At the DFT-PBEsol level, MoCu3 (space group Pmm2) shows a heat of formation of 0.26 eV atom⁻¹.
At the PET-MAD-S 1.6 (machine-learned potential) level, TiRuRhMg (space group F-43m) shows a heat of formation of -0.65 eV atom⁻¹.
At the DFT-r2SCAN level, CaNiPd (space group Imma) shows a heat of formation of -0.43 eV atom⁻¹.
According to r2SCAN+rVV10, RuSeF (space group P3m1) has a heat of formation of -0.86 eV atom⁻¹.
According to r2SCAN+D3(BJ)-ATM, Cd6S5Se (space group R3m) (remark: doubtful: it includes the strain energy of another functional's geometry) has a heat of formation of -0.83 eV atom⁻¹.
At the SevenNet-0 (machine-learned potential) level, BaZrSb2O8 (space group P-3m1) shows a heat of formation of -2.05 eV atom⁻¹.
At the DFT-r2SCAN level, CdHgZn4Se2Te4 (space group C2) shows a heat of formation of -0.55 eV atom⁻¹.
At the MACE-MPA-0 (machine-learned potential) level, RuIrGe2 (space group P4/mmm) shows a heat of formation of -0.11 eV atom⁻¹.
According to rVV10, SbAsOS2 (space group Cmc2_1) has a heat of formation of -0.59 eV atom⁻¹.
According to PET-MAD-S 1.6 (machine-learned potential), ordered In0.25Ga0.75As0.25Sb0.75 (space group Cm) has a heat of formation of 0.03 eV atom⁻¹.
According to rMS-RPBEl, BaPdBiO6 (space group P312) has a heat of formation of -0.97 eV atom⁻¹.
At the PET-MAD-S 1.6 (machine-learned potential) level, Fr2AgInCl6 (space group Fm-3m) shows a heat of formation of -1.69 eV atom⁻¹.
According to DFT-PBEsol, BaPb2SrO4 (space group P4/mmm) has a heat of formation of -1.85 eV atom⁻¹.
At the DFT (LDA) level, Ba2Nb2O7 (space group C2/m) shows a heat of formation of -3.11 eV atom⁻¹.
At the DFT (LDA) level, HfP2 (space group P4/nmm) (remark: doubtful: it includes the strain energy of another functional's geometry) shows a heat of formation of -1.02 eV atom⁻¹.
At the SOGGA level, ErSc3In2N6 (space group P3m1) (remark: doubtful: the cell isn't fully relaxed) shows a heat of formation of -1.24 eV atom⁻¹.
According to OFR2, MgPtH4 (space group Immm) has a heat of formation of -0.26 eV atom⁻¹.
At the DFT-r2SCAN level, ZrGaSi2 (space group I4/mmm) shows a heat of formation of -0.25 eV atom⁻¹.
According to DFT-PBEsol, BaHBr2 (space group P2/m) has a heat of formation of -1.80 eV atom⁻¹.
At the DFT-HSE06 level, Ag2AlGaSSe3 (space group P1) shows a heat of formation of -0.70 eV atom⁻¹.
At the DFT-HSE06 level, AlNb2W3 (space group P4/mmm) shows a heat of formation of 0.04 eV atom⁻¹.
According to DFT-HSE06, ordered In0.8Al0.2P0.2Sb0.8 (space group R3m) has a heat of formation of -0.22 eV atom⁻¹.
At the PET-MAD-S 1.6 (machine-learned potential) level, Ag2HgSnS3Te (space group Cm) shows a heat of formation of -0.28 eV atom⁻¹.
At the r2SCAN+SOC level, ordered HgSe0.8Te0.2 (space group R3m) shows a heat of formation of -0.26 eV atom⁻¹.
According to AM05, ordered MgSnSe1.5Te0.5 (space group Cm) has a heat of formation of -0.73 eV atom⁻¹.
According to PET-OMat-S (machine-learned potential), TiPdSi2 (space group Pmn2_1) has a heat of formation of -0.52 eV atom⁻¹.
According to DFT (LDA), TiW2Ir (space group P4_2/mmc) has a heat of formation of -0.32 eV atom⁻¹.
At the DFT-HSE06 level, Ga2SbSe4 (space group I4/m) shows a heat of formation of -0.41 eV atom⁻¹.
According to rSCAN, Pb2TeBrCl (space group C2/m) (remark: doubtful: it includes the strain energy of another functional's geometry) has a heat of formation of -0.93 eV atom⁻¹.
According to PET-OMat-S+D3(BJ) (machine-learned potential), MgIn2S4 (magnesium indium sulfide) (space group I-42m) has a heat of formation of -0.90 eV atom⁻¹.
According to SevenNet-l3i5 (machine-learned potential), LaNi2In (space group R-3m) has a heat of formation of -0.38 eV atom⁻¹.
According to DFT-HSE06, Cs5AuO2S (space group P4/mmm) has a heat of formation of -0.98 eV atom⁻¹.